DFT results

We ran HSE06 on Cu2AgInP2O8 (space group C2/m) and found that its mean distance from Ag to its 2 nearest neighbours is 2.381 Å and its mean distance from Cu to its 2 nearest neighbours is 2.068 Å.

We ran HSE06 on potassium copper silver antimonide (K$_{4}$CuAgSb$_{2}$) (space group C2/m, #12) and found that its mean distance from Ag to its 2 nearest neighbours is 2.694 Å and its mean distance from Cu to its 2 nearest neighbours is 2.532 Å.

We ran r²SCAN on Fr4NaAg3S4 (space group C2/m) and found that its mean distance from Ag to its 2 nearest neighbours is 2.367 Å and its mean distance from Na to its 2 nearest neighbours is 2.587 Å.

When intermetallic Ba$_{4}$ZnAg$_{2}$Al (space group Pmm2, #25) is calculated with r²SCAN, the mean distance from Ag to its 2 nearest neighbours is 2.655 Å.

When Na$_{9}$Ag$_{3}$Sb$_{4}$O$_{16}$ (space group P2, #3) is calculated with HSE06, the mean distance from Ag to its 2 nearest neighbours is 2.215 Å and the mean distance from Na to its 2 nearest neighbours is 2.319 Å.

When Fr3CuAg2Sb2 (space group C2/m) is calculated with HSE06, the mean distance from Ag to its 2 nearest neighbours is 2.709 Å and the mean distance from Cu to its 2 nearest neighbours is 2.529 Å.

When intermetallic Ni$_{6}$Ag$_{2}$SnPb$_{11}$ (space group Pm, #6) is calculated with r²SCAN, the mean distance from Ag to its 2 nearest neighbours is 2.719 Å.

We ran HSE06 on Na2AgAuPb2Se4 (space group P-1) and found that its mean distance from Ag to its 2 nearest neighbours is 2.463 Å.

When sodium silver gold carbide (Na$_{3}$Ag$_{2}$AuC$_{6}$) (space group C2/m, #12) is calculated with HSE06, the mean distance from Ag to its 2 nearest neighbours is 2.046 Å.